one-shot HSE06 on r2SCAN+rVV10 orbitals and geometries gives a free-standing (011) slab of polar orthorhombic (Pca21) ZrO₂ with 8 cation layers (polar axis: c, adsorbed H₂O: 3 per face, cell area: 38 Å²) (remark: not checked against measurements; the bare film is only metastable; sensitive to the arrangement of H) a change in ionization potential relative to the bare film (from the bulk VBM, averaged over both surfaces) of 0.50 eV.
HSE06 on r2SCAN+rVV10 geometries gives an isolated slab with 8 metal-atom layers built from bulk P42/nmc HfO₂ in the (112) orientation (Miller indices referred to a 3.6 × 3.6 × 5.2 Å cell, 1 HF adsorbed per 36 Å² surface cell on each side) (remark: not checked against measurements; the bare film is only metastable; it may have no barrier to the lower form; sensitive to the arrangement of H; only metastable) a change in ionization potential relative to the bare film (from the bulk VBM, averaged over both surfaces) of 2.63 eV.
HSE06 on r2SCAN+rVV10 geometries predicts that an unsupported 6-cation-layer Hf₀.₅Zr₀.₅O₂ (100) slab cleaved from the antipolar Pbca phase (indexed with a = 10.0 Å, b = 5.2 Å, c = 5.1 Å, Hf and Zr on alternating planes, each surface with 1 NH in place of O per 27 Å²) (remark: not checked against measurements; the bare film is only metastable; sensitive to the arrangement of H) has a change in ionization potential relative to the bare film (from the bulk VBM, averaged over both surfaces) of -0.85 eV.